First-principles data

Y6MoSb2 (P-62m, hexagonal) by r2SCAN+rVV10 → bulk modulus B_0 62 GPa
SrMg2IrGa (P4/mmm, tetragonal) by r²SCAN → bulk modulus B_0 64 GPa
Y2Ni4InSn3 (P-4m2) by r²SCAN → Y 4d partial density of states at the Fermi level per eV per Y atom 0.76, Ni 3d partial density of states at the Fermi level per eV per Ni atom 0.61, In 5s partial density of states at the Fermi level per eV per In atom 0.038, In 5p partial density of states at the Fermi level per eV per In atom 0.34, Sn 5s partial density of states at the Fermi level per eV per Sn atom 0.034, Sn 5p partial density of states at the Fermi level per eV per Sn atom 0.37
Sr3In2As4 (Pnnm, orthorhombic) by r2SCAN+rVV10 → enthalpy of formation -1.07 eV atom⁻¹
Li2Co(SO4)2 (P2_1/c, monoclinic) by r2SCAN+U → Bader partial charge averaged over Li sites 0.91 e, Bader partial charge averaged over Co sites 1.53 e, Bader partial charge averaged over S sites 4.11 e, Bader partial charge averaged over O sites -1.45 e
ZrTiTe3 (P2_1/m, monoclinic) by r2SCAN+rVV10 → enthalpy of formation -0.97 eV atom⁻¹
Ruddlesden–Popper Ba3Sn2O7 by GW (G0W0@r2SCAN) → computed minimum direct band gap 4.30 eV, Z factor at the valence band edge 0.76, renormalisation factor Z at the conduction-band minimum 0.83, computed E_g^SOC 3.97 eV, computed direct band gap with SOC 4.25 eV
Ni4CoO8 (C2/m, monoclinic) by r2SCAN+U → B/G 1.83, v_l 6.52 km s⁻¹, sound velocity v_T (shear mode) 3.66 km s⁻¹, Debye sound velocity v_D 4.07 km s⁻¹, characteristic Debye temperature Θ 564 K, lower limit of lattice thermal conductivity 1.7 W m⁻¹ K⁻¹
Pr3Mn4Sn4 (Immm) by r²SCAN (remark: 4f moments left out) → relative change in magnetic moment per unit volumetric strain, (dM/M)/(dV/V) 0.38, hydrostatic bulk modulus 68.5 GPa
CrPd3Cu2 (Cmmm) by r²SCAN → Cr 3d partial density of states at the Fermi level per eV per Cr atom 0.94, Pd 4d partial density of states at the Fermi level per eV per Pd atom 0.41, Cu 3d partial density of states at the Fermi level per eV per Cu atom 0.19
Ca3Cu3Ge (C2/m, monoclinic) by r²SCAN → R at λ = 450 nm 46 %, R at λ = 550 nm 56 %, R at λ = 633 nm 58 %, R at λ = 650 nm 58 %
LaAg2F8 (I422, tetragonal) by r²SCAN → mean Ag Bader volume 15.1 Å^3, mean La Bader volume 17.8 Å^3, mean F Bader volume 15.2 Å^3
NbVW6 (Cmmm, orthorhombic) by r²SCAN → stiffness matrix element C11 496 GPa, stiffness matrix element C12 182 GPa, stiffness matrix element C13 184 GPa, stiffness matrix element C22 451 GPa, stiffness matrix element C23 224 GPa, stiffness matrix element C33 448 GPa
BaPt6Al12 (R-3m, rhombohedral) by r²SCAN → mean ε2 over 800–2500 nm (interband only, no Drude term) 34
TiCrB (C2/m, monoclinic) by r²SCAN → shortest B–B bond length 1.80 Å, minimum Cr–B interatomic distance 2.15 Å, minimum Ti–B interatomic distance 2.34 Å
NiCu3 (I4/mmm) by r²SCAN → ε″ (interband, 3 eV) 10, ε″ (interband, 5 eV) 4.9
Zn2V3O8 (C2/m) by r2SCAN+U → largest magnetic moment from the spin density integrated over an atomic sphere 0.80 Bohr magnetons
SrCuZn6 (P4/mmm, tetragonal) by r²SCAN → 400–700 nm absorption cross section per volume of a sphere in water in the small-particle limit 17 μm²/μm³, 700–1350 nm absorption cross section per volume of a sphere in water in the small-particle limit 2.3 μm²/μm³
Zr2AtBr5 (Amm2) by r2SCAN+rVV10 → EFG V_zz (Zr) -12.5 ×10²¹ V/m², quadrupole asymmetry parameter for zirconium 0.16, abs(C_Q) for Zr 53.1 MHz, highest-frequency Zr NQR line 15.8 MHz, EFG V_zz (At) 43.2 ×10²¹ V/m², quadrupole asymmetry parameter for astatine 0.97
wurtz-stannite Cu2CdSiS4 by r²SCAN → conduction-band effective mass 0.24 m_e
Fe3Au2 (I4/mmm, tetragonal) by r²SCAN → computed energy band gap 0.00 eV
C6H10CuN8O6 (P-1, triclinic) by r2SCAN+rVV10 shifted to the HSE06 gap → direct-transition absorption onset at α = 1 × 10⁴ cm⁻¹ 5.43 eV, computed absorption onset relative to the band gap 1.34 eV, direct-transition absorption onset at α = 10 × 10⁴ cm⁻¹ 7.10 eV, absorption coefficient at 589 nm from direct transitions 0.00 per μm, theoretical maximum power conversion efficiency of a 0.5 μm thick solar cell from direct absorption 0.0 %
FrCoCl3 (P6_3/mmc, hexagonal) by r2SCAN+U+rVV10 → paramagnetic Curie–Weiss temperature -33 K
SrPbGeO5 (C2/c, monoclinic) by r²SCAN → energy offset between the first and second valence bands 0.16 eV